First-principles data

PBE gives Ba3Pb3P4S16 (C2/m) a ΔHf of -0.90 eV per atom.